DFT results

L10 FeCo [P4/mmm] by rVV10 => density of electronic states g(E) within roughly 0.4 eV on either side of the Fermi level 0.863 states/eV per atom, DOS spin polarization near E_F -63.83 %, maximum zone-centre phonon frequency ω_max of the modelled cell 304.6 cm⁻¹, highest spin magnetic moment among all atomic sites 2.789 Bohr magnetons; vs experimental value: Fe0.5Co0.5 (alloy): ordered moment 2.9 μB (for Fe, neutron diffraction)
rhombohedral GaAsO3 [R3m] by HSE06 => V/N 12.6 Å3/atom